Computed values

SiO2 on (001)-oriented Si (structure model 2), Si dangling bond (backed by three Si, a model of the Pb1 centre) near the interface, 1.1 Å into the Si from interface 2, total charge 0, reaction: Si• + H2 → Si-H + H
functional: RPBE + transition-state theory with a kT/h prefactor
remark: one path at one site in one model; the released atom ends up bonded, not free; the same calculation in HSE06 missed its lab check
order of magnitude, log10(k/s⁻¹), of the forward rate with zero-point vibrational energy correction at 125 °C: 2.9
order of magnitude, log10(k/s⁻¹), of the forward rate with zero-point vibrational energy correction at 400 °C: 7.2
common logarithm of the zero-point-corrected back-reaction rate in s⁻¹ at 125 °C: 7.8
common logarithm of the zero-point-corrected back-reaction rate in s⁻¹ at 400 °C: 10.1

V_O near the m-HfO2(001)/a-SiO2 interface, 5.9 Å into the monoclinic HfO2 from interface 1, total charge +2, reaction: H in the O vacancy + H on a nearby anion → the vacancy + H2
functional: HSE06 + transition-state theory with a kT/h prefactor
remark: one path at one site in one model; the reactants have a lower arrangement; not checked against measurements
order of magnitude, log10(k/s⁻¹), of the forward rate with zero-point vibrational energy correction at 125 °C: 1.8
order of magnitude, log10(k/s⁻¹), of the forward rate with zero-point vibrational energy correction at 400 °C: 6.6

near-interface oxygen vacancy in a-Al2O3/a-InGa3Zn2O8, 2.6 Å into the amorphous InGa3Zn2O8 from interface 1, total charge +1, reaction: H in the O vacancy → the vacancy + H on a nearby anion
functional: HISS + transition-state theory with a kT/h prefactor
remark: one path at one site in one model; not checked against measurements
order of magnitude, log10(k/s⁻¹), of the forward rate with zero-point vibrational energy correction at 125 °C: -0.9
order of magnitude, log10(k/s⁻¹), of the forward rate with zero-point vibrational energy correction at 400 °C: 4.9

silicon dangling bond back-bonded to one silicon and two germanium atoms near the interface of HfO2/SiO2 on Si0.75Ge0.25(001) biaxially strained to match silicon, 0.6 Å into the Si0.75Ge0.25 from interface 4, the lower (001) face of Si0.75Ge0.25 against SiO2, total charge +1, reaction: Si-H + H in a bond of the channel → bare Si + H2
functional: HSE06 + transition-state theory with a kT/h prefactor
remark: one path at one site in one model; an end point may not be fully relaxed; this method missed its lab check
order of magnitude, log10(k/s⁻¹), of the forward rate with zero-point vibrational energy correction at 125 °C: 4.2
order of magnitude, log10(k/s⁻¹), of the forward rate with zero-point vibrational energy correction at 400 °C: 8.0

an As dangling bond (backed by two Ga and one As) near the interface of Al2O3 on As-terminated GaAs(001), 1.2 Å into the GaAs from interface 1, the upper As-terminated (001) face of GaAs against Al2O3, total charge +1, reaction: As-H + H in a bond of the channel → bare As + H2
functional: r2SCAN + transition-state theory with a kT/h prefactor
remark: one path at one site in one model; a route with other bond changes is lower; the bonds that change differ from those named; not checked against measurements
order of magnitude, log10(k/s⁻¹), of the forward rate with zero-point vibrational energy correction at 125 °C: -10.9
order of magnitude, log10(k/s⁻¹), of the forward rate with zero-point vibrational energy correction at 400 °C: -0.9

SiO2 on biaxially strained Si0.75Ge0.25(001) (in-plane lattice constant of Si), Si dangling bond (backed by two Si and one Ge, a model of the Pb1 centre) near the interface, 1.0 Å into the Si0.75Ge0.25 from interface 1, total charge 0, reaction: Si• + HCl → Si-Cl + H
functional: r2SCAN+rVV10 + transition-state theory with a kT/h prefactor
remark: one path at one site in one model; a route with other bond changes is lower; not checked against measurements
order of magnitude, log10(k/s⁻¹), of the forward rate with zero-point vibrational energy correction at 125 °C: -5.0
order of magnitude, log10(k/s⁻¹), of the forward rate with zero-point vibrational energy correction at 400 °C: 2.6
common logarithm of the zero-point-corrected back-reaction rate in s⁻¹ at 125 °C: 9.1
common logarithm of the zero-point-corrected back-reaction rate in s⁻¹ at 400 °C: 10.9

trivalent silicon center bonded to two Si and one O near the interface of (001) silicon with a SiO2 interlayer capped by HfO2 (model 2), 0.5 Å into the Si from interface 1, the upper (001) face of Si against SiO2, total charge 0, reaction: Si• + H2 → Si-H + H
functional: r2SCAN + transition-state theory with a kT/h prefactor
remark: one path at one site in one model; the released atom ends up bonded, not free; the same calculation in HSE06 missed its lab check
order of magnitude, log10(k/s⁻¹), of the forward rate with zero-point vibrational energy correction at 125 °C: 4.0
order of magnitude, log10(k/s⁻¹), of the forward rate with zero-point vibrational energy correction at 400 °C: 7.8
common logarithm of the zero-point-corrected back-reaction rate in s⁻¹ at 125 °C: -7.7
common logarithm of the zero-point-corrected back-reaction rate in s⁻¹ at 400 °C: 1.0

a regular Hf-O bond near the interface of amorphous HfO2 on amorphous InGa3Zn2O8, 3.0 Å into the amorphous HfO2 from interface 1, total charge 0, reaction: among the atoms of Hf-O + HF, a step that breaks O-Hf, O-H, O-Hf, O-Hf, Hf-O, Hf-O and Hf-F and forms Zn-O, O-Hf, O-Hf, O-Hf, O-Hf, O-Hf, O-H, Hf-F, Hf-O, Hf-F and Hf-O
functional: HSE06 + transition-state theory with a kT/h prefactor
remark: one path at one site in one model; a more direct path may be much lower; may include a change elsewhere in the stack; more than one step, with one saddle converged; not checked against measurements
order of magnitude, log10(k/s⁻¹), of the forward rate with zero-point vibrational energy correction at 125 °C: 0.5
order of magnitude, log10(k/s⁻¹), of the forward rate with zero-point vibrational energy correction at 400 °C: 5.8
common logarithm of the zero-point-corrected back-reaction rate in s⁻¹ at 125 °C: 0.9
common logarithm of the zero-point-corrected back-reaction rate in s⁻¹ at 400 °C: 6.0

single oxygen vacancy near the interface between (100)-oriented orthorhombic Hf0.5Zr0.5O2 and the amorphous SiO2 beneath it, 5.0 Å into the amorphous SiO2 from interface 1, total charge 0, reaction: Si-Si + H2O → Si-OH + H-Si
functional: r2SCAN + transition-state theory with a kT/h prefactor
remark: one path at one site in one model; may include a change elsewhere in the stack; the start differs between HSE06 and r2SCAN; not checked against measurements
order of magnitude, log10(k/s⁻¹), of the forward rate with zero-point vibrational energy correction at 125 °C: -2.2
order of magnitude, log10(k/s⁻¹), of the forward rate with zero-point vibrational energy correction at 400 °C: 4.2

near-interface oxygen vacancy in a-Al2O3/a-InGaZn4O7, 0.2 Å into the amorphous InGaZn4O7 from interface 2, total charge +2, reaction: H in the O vacancy + H on a nearby anion → the vacancy + H2
functional: HSE06 + transition-state theory with a kT/h prefactor
remark: one path at one site in one model; not checked against measurements
order of magnitude, log10(k/s⁻¹), of the forward rate with zero-point vibrational energy correction at 125 °C: 3.8
order of magnitude, log10(k/s⁻¹), of the forward rate with zero-point vibrational energy correction at 400 °C: 7.8
common logarithm of the zero-point-corrected back-reaction rate in s⁻¹ at 125 °C: 1.8
common logarithm of the zero-point-corrected back-reaction rate in s⁻¹ at 400 °C: 6.5

N vacancy close to the GaN(0001)/Al2O3 interface, 1.5 Å into the GaN from interface 1, the Ga face, (0001), of GaN against Al2O3, total charge +2, reaction: H in the N vacancy → the vacancy + H on a nearby anion
functional: HISS + transition-state theory with a kT/h prefactor
remark: one path at one site in one model; more than one step, with one saddle converged; not checked against measurements
order of magnitude, log10(k/s⁻¹), of the forward rate with zero-point vibrational energy correction at 125 °C: -3.1
order of magnitude, log10(k/s⁻¹), of the forward rate with zero-point vibrational energy correction at 400 °C: 3.7
common logarithm of the zero-point-corrected back-reaction rate in s⁻¹ at 125 °C: 1.7
common logarithm of the zero-point-corrected back-reaction rate in s⁻¹ at 400 °C: 6.5

N vacancy near the interface of Si3N4 on the polar faces of GaN, 5.3 Å into the amorphous Si3N4 from interface 2, the N face, (000-1), of GaN against Si3N4, total charge +2, reaction: H in the N vacancy → the vacancy + H on a nearby anion
functional: HISS + transition-state theory with a kT/h prefactor
remark: one path at one site in one model; a route with other bond changes is lower; not checked against measurements
order of magnitude, log10(k/s⁻¹), of the forward rate with zero-point vibrational energy correction at 125 °C: -19.5
order of magnitude, log10(k/s⁻¹), of the forward rate with zero-point vibrational energy correction at 400 °C: -6.0
common logarithm of the zero-point-corrected back-reaction rate in s⁻¹ at 125 °C: -12.6
common logarithm of the zero-point-corrected back-reaction rate in s⁻¹ at 400 °C: -1.9

a regular Si-O bond near the interface of amorphous SiO2 on amorphous InGaZnO4 (model 2), 2.1 Å into the amorphous SiO2 from interface 1, total charge 0, reaction: Si-O + a free H atom → Si• + H-O
functional: r2SCAN + transition-state theory with a kT/h prefactor
remark: one path at one site in one model; an end point may not be fully relaxed; a higher saddle may be missing; more than one step, with one saddle converged; not checked against measurements
order of magnitude, log10(k/s⁻¹), of the forward rate with zero-point vibrational energy correction at 125 °C: 1.9
order of magnitude, log10(k/s⁻¹), of the forward rate with zero-point vibrational energy correction at 400 °C: 6.6

a regular O atom near the interface of amorphous Al2O3 on amorphous InGaZnO4, 2.4 Å into the amorphous InGaZnO4 from interface 1, total charge +1, reaction: O-H → H on another O, sought towards the channel's middle
functional: HSE06 + transition-state theory with a kT/h prefactor
remark: one path at one site in one model; may include a change elsewhere in the stack; not checked against measurements
order of magnitude, log10(k/s⁻¹), of the forward rate with zero-point vibrational energy correction at 125 °C: 10.3
order of magnitude, log10(k/s⁻¹), of the forward rate with zero-point vibrational energy correction at 400 °C: 11.6

near-interface oxygen vacancy in a-HfO2/a-In3GaZn2O8, 2.9 Å into the amorphous In3GaZn2O8 from interface 1, total charge 0, reaction: the O vacancy + H2 → 2 H on its cations
functional: r2SCAN+rVV10 + transition-state theory with a kT/h prefactor
remark: one path at one site in one model; the reactants have a lower arrangement; not checked against measurements
order of magnitude, log10(k/s⁻¹), of the forward rate with zero-point vibrational energy correction at 125 °C: 0.4
order of magnitude, log10(k/s⁻¹), of the forward rate with zero-point vibrational energy correction at 400 °C: 5.8

N vacancy close to the Si(001)/Si3N4 interface, 3.7 Å into the amorphous Si3N4 from interface 1, total charge +1, reaction: the N vacancy + H2 → 2 H on its cations
functional: HSE06 + transition-state theory with a kT/h prefactor
remark: one path at one site in one model; a route with other bond changes is lower; not checked against measurements
order of magnitude, log10(k/s⁻¹), of the forward rate with zero-point vibrational energy correction at 125 °C: -8.9
order of magnitude, log10(k/s⁻¹), of the forward rate with zero-point vibrational energy correction at 400 °C: 0.3
common logarithm of the zero-point-corrected back-reaction rate in s⁻¹ at 125 °C: -19.6
common logarithm of the zero-point-corrected back-reaction rate in s⁻¹ at 400 °C: -6.1